Calculated properties

| Formula | Symmetry | System | Theory | Remark | Result |
|---|---|---|---|---|---|
| Y4ZnPdAu2Al8 | Cm | - | BEEF-vdW | doubtful: it includes the strain energy of another functional's geometry | enthalpy of mixing ΔH$_{mix}$ from the Amm2 end members Y$_2$PdAuAl$_4$ and Y$_2$ZnAuAl$_4$ -3.521 meV per atom |
| Sc$_4$BiS$_2$ | P2$_1$/m | Sn$_\text{Bi}$, substitution level 1/4 | HSE | - | density of electronic states g(E) within roughly 0.4 eV on either side of the Fermi level 0.415 states/eV per atom |